P21/c ZrO2 with 9.38% of the cations replaced by Al and 9.38% by V, relaxed lattice parameters and positions (zero stress), one Zr26Al3V3O64 SQS, no configurational averaging; DFT-r2SCAN (remark: not checked against measurements); smallest pseudocubic lattice constant: 5.088 Å; intermediate-length cell edge in the pseudocubic setting: 5.105 Å; largest pseudocubic lattice parameter: 5.375 Å
tetragonal HfO2 (P42/nmc) with cation sites 6.25% occupied by Si and O sites 1.56% vacant, uncompensated, relaxed lattice parameters and positions (zero stress), one Hf30Si2O63 SQS, no configurational averaging; DFT (LDA) (remark: not checked against measurements; the tetragonal cell is distorted, and is tetragonal only on average); smallest pseudocubic lattice constant: 4.984 Å; intermediate-length cell edge in the pseudocubic setting: 4.994 Å; largest pseudocubic lattice parameter: 5.113 Å